Computed values

When the adsorbed product of the step O-H* + GaMe3 → O-GaMe2* + CH4 on (101) face of alpha-cristobalite SiO2 carrying 4.9 hydroxyls per square nanometre as single silanols (coverage 0.61 per nm²) is calculated with r2SCAN on r2SCAN+rVV10 geometries (remark: the product may have lower forms), the vacuum-level shift upon adsorption (vs. the adsorbate-free surface) is -0.13 eV.

We ran PBEsol on P21/c Hf0.5Zr0.5O2 co-doped with 3.12% Gd and 3.12% Sc on the cation sublattice, charge-compensated by vacancies on 1.56% of O sites (stress-free, one quasi-random Hf15Zr15GdScO63 cell) (remark: not checked against measurements) and found that its mean high-frequency relative permittivity is 5.07.

When a freestanding 2.36 nm thick membrane with (001) surface orientation, made of NbAs in I41md, No. 109 (16 atomic layers, unlike faces with the top one Nb-terminated, 300 K, current along the more conductive in-plane <100> axis) is calculated with r²SCAN (remark: not checked against measurements; magnetic here, unlike the bulk, perhaps spuriously), the ballistic conductance per unit width is 5.99 G₀/nm, the conductance per unit cross-section in the ballistic limit is 0.197 ×10¹⁵ S/m², the per-area ballistic conductance ratio (G/A)/(G/A)_bulk is 3.90, the fraction of bulk conductivity at the same constant scattering time is 3.20 and the percentage of ballistic conductance carried by majority-spin electrons is 51 %.

When Ta vacancy (V_Ta) diffusion in TaN in P-62m, No. 189 (self-diffusion, rich limits set by the pure elements or spontaneous vacancies, ignoring other compounds) is calculated with optB86b-vdW on r2SCAN geometries (remark: the same calculation in r2SCAN missed its lab check; diffusion in real samples may be far faster), the activation energy for diffusion including vacancy formation in the tantalum-rich limit is 6.24 eV and the activation energy for diffusion including vacancy formation in the nitrogen-rich limit is 3.56 eV.

When dicobalt hexacarbonyl tert-butylacetylene adsorbed on Si0.5Ge0.5(100)-(2×1), with one H on each dimer atom (coverage 0.41 per nm², intact) is calculated with r2SCAN+rVV10 (remark: one random arrangement of the alloy), the sum of the net atomic Bader charges over the adsorbate is -0.05 e and the vacuum level shift upon adsorption is -0.35 eV.

We ran harmonic transition-state theory on r2SCAN+rVV10//rev-vdW-DF2 on the reaction Rh(C2H4)2(acac)* + O* → Rh(C2H4)2* + CH3C(O)2CHC(CH3)O* on Rh(111) (acac: acetylacetonate) (remark: the same calculation in rev-vdW-DF2 missed its lab check on barriers; only an estimate, as no saddle converged; the slab's lower magnetic state isn't used) and found that its log10 of the site-normalized forward rate constant in s⁻¹ at unit coverages, 200 °C is -4.3, its log10 of the site-normalized forward rate constant in s⁻¹ at unit coverages, 300 °C is -1.1, its log10 of the site-normalized forward rate constant in s⁻¹ at unit coverages, 400 °C is 1.2 and its log10 k_b (s⁻¹ per site, unit coverages) at 300 °C is 5.6.

We ran ωB97M-V//ωB97X-D3(BJ) on gaseous Hf(OH)3 (name: trihydroxohafnium) and found that its contribution of hafnium 6s atomic orbitals to the molecular orbital holding the excess electron in the relaxed anion is 47 %, its contribution of hafnium 5d atomic orbitals to the molecular orbital holding the excess electron in the relaxed anion is 34 %, its contribution of hydrogen 1s atomic orbitals to the molecular orbital holding the excess electron in the relaxed anion is 5 %, its excess-electron orbital weight outside the occupied free-atom shells (relaxed anion) is 11 % and its r_rms (added-electron orbital, anion at its optimized geometry) is 2.3 Å.

We ran LDA on P42/nmc-phase Hf0.5Zr0.5O2 whose cation sites are 3.12% Sr and whose O sites are 1.56% vacant, the vacancies compensating the dopant (clamped to the polar phase's (001) plane at -2% biaxial strain, in its own lowest orientation, one quasi-random Zr16Hf15SrO63 cell) (remark: the same calculation in r2SCAN+rVV10 missed its lab check; linear only in small fields) and found that its mean static dielectric constant at fixed strain is 46.0, its static ε_r normal to the film (constant strain, C_4 axis along the film normal) is 21.6, its smallest principal value of ε_r^S (static) is 21.5, its intermediate principal static dielectric constant at constant strain is 47.5 and its largest principal low-frequency dielectric constant, clamped (fixed strain) is 68.9.

When the aqueous cleavage of the Ta-O bond of TaO(OH)2-OTaO(OH)2 (a cluster model of Ta2O5) by HF (3 further explicit waters, etchant at 1 mol/L, a path on which the metal first binds the new group) is calculated with LC-ωPBE-D3(BJ)/SMD//B3LYP-D4 (remark: this method missed its lab check; includes the metal's uptake of water; the metal may hold too few waters; forms with a further bridge, which can be much lower, were left out), the G(product complex) − G(separated reactants) at 25 °C is -85.3 kJ mol⁻¹.

When polar orthorhombic (Pca21) Hf0.5Zr0.5O2 with Lu on 12.5% of the cation sites and Nb on 12.5% of the cation sites (stress-free, one quasi-random Hf12Zr12Lu4Nb4O64 cell) is calculated with HSE06 on r2SCAN+rVV10 geometries (remark: not checked against measurements), the calculated VBM–CBM gap (counting any defect levels) is 4.53 eV.

We ran r2SCAN+rVV10 on a Si atom (in Cl2Si; bonded to 2 Cl, and to 4 W of the surface) of reacted Si2Cl6 (split into ClSi (on W), Cl2Si (on W) and 3 × Cl (on W)) on bare W(110) surface (coverage 0.88 per nm²) (remark: other products may be lower) and found that its smallest bond length d(Si–Cl) is 2.07 Å, its longest Si-Cl bond distance is 2.30 Å, its min. Si-W bond length (to surface) is 2.44 Å, its max. Si-W bond length (adsorbate-substrate) is 2.98 Å and its vertical position with respect to the top non-H surface atom prior to adsorption is 1.9 Å.

When the band of the Si-O stretch of OH bonded to Si (4 modes per cell) on Si(100)-(2×1), with one OH and one H on each dimer, and every OH on the same side of the row (1.2 nm² cell) is calculated with rev-vdW-DF2, the intensity-weighted centroid of the harmonic frequencies is 794 cm^-1.

When an In atom (bonded to 6 O at 2.13 to 2.34 Å) in a-InGaZnO4 model prepared by cooling at 270 K/ps (defect-free, quenched sample 1) is calculated with r2SCAN with semicore states (remark: such values missed their lab check, which had only other elements; a learned potential made the glass; the sign means little, as η is near 1), the nuclear quadrupole interaction constant C_Q(¹¹⁵In) is -82 MHz.

When the gas-phase dissociation Mg(tBu)Cl⁻ → MgCl + tBu⁻ is calculated with ωB97M-V//ωB97X-D3(BJ) (remark: not checked against measurements), the E_diss at 0 K is 2.84 eV.

We ran HSE06 ΔSCF on r2SCAN+rVV10 geometries on an N atom (in C11H24HfN3; bonded to 2 C and Hf; N-C 1.44 to 1.45 Å, N-Hf 2.01 Å) of reacted HfCp(NMe2)3 (turned into C11H24HfN3 (with H from the slab, on O)) on hydroxylated anatase TiO2(001), with 4.7 terminal OH per nm² (coverage 0.78 per nm²) (remark: its lab check passed, but had no case like this; the real surface's full reconstruction is left out; other products may be lower) and found that its N 1s XPS binding energy referred to the vacuum level of the surface before adsorption and calibrated to a single measured peak is 402.73 eV.

When F on O's site next to interstitial H in monoclinic HfO2 in P21/c (on the O site with 3 Hf neighbours at a mean 2.08 Å, net spin 0 μB at charge +2 and 1 μB at charge +1) is calculated with DD-r2SCAN (remark: one charge is never the lowest (negative U); the pair isn't bound at some charges; from an extrapolated curve; such barriers missed their lab check, and real ones can be far lower), the classical electron capture barrier at charge +2 from the configuration coordinate diagram is 0.02 eV and the Marcus barrier for electron capture in charge state +2 is 0.02 eV.

When a N antisite on the Al site in AlN (net spin 0 μB at charge 0 and 1 μB at charge -1, in a metastable form at charge -1) is calculated with HSE06 (remark: a lower electronic state was found; such values missed their lab check), the PL FWHM (0 K, hole capture, initial charge -1) is 0.43 eV.

We ran HSE06 on CrB-type NbB (r2SCAN structure, axes c < a < b) and found that its average carrier speed at the Fermi level is 7.88 ×10⁵ m/s.

When a C atom (in CH3; bonded to 3 H, and to Al of the surface) of reacted SiHMe3 (split into C2H7Si (on Al and O) and CH3 (on Al)) on bare α-Al2O3(0001) (coverage 0.73 per nm²) is calculated with HSE06 ΔSCF on r2SCAN+rVV10 geometries (remark: its lab check passed, but had no case like this; other products may be lower), the C 1s XPS binding energy referred to the vacuum level of the surface before adsorption and calibrated to a single measured peak is 288.14 eV.

We ran harmonic transition-state theory on RPBE//rev-vdW-DF2 on dissociation of adsorbed SiI2 into SiI* and I* on Si-terminated CoSi2(111) and found that its log10 of the forward rate constant in s⁻¹ at 200 °C is 9.8, its log10 of the forward rate constant in s⁻¹ at 300 °C is 10.3, its log10 of the forward rate constant in s⁻¹ at 400 °C is 10.6, its log10 k_b (s⁻¹ per site, unit coverages) at 300 °C is 5.7 and its log10 γ at 300 °C, γ = reaction probability per gas-surface collision is 0.0.

When the gas-phase dissociation P(vinyl)2⁺ → P(vinyl)⁺ (rearranged) + C2H3 is calculated with ωB97M-V//ωB97X-D3(BJ) (remark: not checked against measurements), the E_diss at 0 K is 4.56 eV.

We ran r²SCAN on GaN in P63mc, No. 186 (wurtzite structure, in shear on (11-22) along [-1-123], other stresses relaxed) and found that its stiffness of the softest long-wavelength acoustic mode at a shear strain of 24.5% is 13.3 GPa.

When a defect pair of a S atom occupying an O lattice site and a S atom occupying an O lattice site in ZnO (charge +2) is calculated with r²SCAN, the atoms-in-molecules (AIM) charge of one zinc atom 2.1 Å from the defect's center is 1.14 e, the q_Bader(Zn) averaged over 4 atoms 2.8 Å from the defect center is 1.21 e, the q_Bader(O) averaged over 2 atoms 3.0 Å from the defect center is -1.26 e, the q_Bader(O) averaged over 2 atoms 3.1 Å from the defect center is -1.25 e, the q_Bader(O) averaged over 2 atoms 3.6 Å from the defect center is -1.26 e and the atoms-in-molecules (AIM) charge of one oxygen atom 3.7 Å from the defect's center is -1.26 e.

We ran r²SCAN on a Ga atom (bonded to 5 O; to 4 O without the defect; 2.60 Å from the defect) at interstitial H (charge -1; as a hydroxyl; nearest metals Ga at 2.6 Å, Ga at 2.6 Å, Ga at 2.7 Å, Ga at 2.8 Å and Ga at 2.8 Å) in amorphous oxide of In and Ga in the atomic ratio 1:5 (remark: such values missed their lab check; a learned potential made the glass; metals trap two of the electrons, and in HSE06 such forms are almost never as stable as charge +1; includes a lasting rearrangement of the glass) and found that its nuclear quadrupole coupling constant C_Q of ⁷¹Ga is -12.3 MHz and its quadrupolar asymmetry is 0.23.

We ran r²SCAN on a Si atom occupying a Ba lattice site in tetragonal BaTiO3 (remark: the perfect host is probably unstable at 0 K) and found that its silicon Bader net charge at a total defect charge of +2 is 3.19 e, its silicon Bader net charge at a total defect charge of +1 is 2.51 e and its silicon Bader net charge at a total defect charge of 0 is 1.76 e.

When the gas-phase reaction MoO2Cl2(NMe3) → MoO2Cl2 + NMe3 is calculated with PBE0-D3(BJ) (remark: this method missed its lab check), the bond-breaking enthalpy at 298 K is 81.5 kJ mol⁻¹ and the entropy of reaction at 298 K and 1 bar is 178 J/(mol K).

When the gas-phase dissociative electron attachment e⁻ + SnMe3(tBu) → SnMe3 + tBu⁻ is calculated with PBE0-D3(BJ)//ωB97X-D3(BJ) (remark: not checked against measurements), the thermochemical threshold E_th(0 K) is 2.66 eV.

We ran optB88-vdW//rev-vdW-DF2 on AlHF2* → AlHF* + F* on Al/Rh-terminated RhAl(110) (remark: this method puts whole depositions too far uphill; a bond is so stretched that an adsorbate may be little more than its pieces) and found that its energy of reaction with all species adsorbed separately is 0.83 eV.

When Ru in place of one Ti atom 0.6 Å below the Si/Ti-terminated C54-TiSi2(131) surface (axes a < b < c) is calculated with rev-vdW-DF2, the Ru height above the topmost atoms of the clean surface is -0.83 Å, the Ru off-centering distance is 0.22 Å, the r(Ru–nearest Si) is 2.46 Å, the Bader charge on Ru is -0.80 e and the maximal displacement magnitude among host atoms is 0.14 Å.

When the aqueous reaction HF + H13FSi9 (SMILES F[Si]12[SiH2][SiH]3[SiH2][SiH]([SiH2][SiH]1[SiH2]3)[SiH2]2) → H14F2Si9 (SMILES F[Si]1(F)[SiH2][SiH]2[SiH2][SiH2][SiH2][SiH]([SiH2]2)[SiH2]1) (undissociated molecules at 1 mol/L in pure water, no explicit solvent) is calculated with ωB97M-V/SMD//B3LYP-D4 (remark: checked against only a few measurements; the continuum hydrates HF too weakly), the Gibbs free energy of reaction at 25 °C is -105.1 kJ mol⁻¹ and the electronic energy of reaction is -134.9 kJ mol⁻¹.

When a Ga atom (bonded to 4 O; 2.34 Å from the defect) at interstitial H (charge -1; as H on metal; nearest metals Zn at 1.8 Å, In at 1.8 Å, Ga at 2.3 Å, Zn at 2.6 Å and In at 3.5 Å) in amorphous oxide with a metal composition of In:Ga:Zn = 3:1:2 is calculated with HSE06 on r2SCAN geometries (remark: such values missed their lab check; a learned potential made the glass; usually not the lowest form at this charge), the nuclear quadrupole coupling constant C_Q of ⁷¹Ga is 20.3 MHz.

When the gas-phase reaction NiCl2(NHMe2) → NiCl2 + HNMe2 is calculated with ωB97M(2)//PBE0-D3(BJ) (remark: this method missed its lab check), the bond-breaking enthalpy at 298 K is 143.6 kJ mol⁻¹.